Simulation summary

1. GeTe (germanium monotelluride), (11-20)-oriented slab, about 13 Å thick: r2SCAN ionization energy 4.93 eV
2. SnSi3C4 (P-43m), neutral Sn-on-Si antisite, 64-atom cell: PBEsol calculated largest gap near E_F 1.581 eV, calculated gap between the highest occupied and lowest unoccupied levels 1.581 eV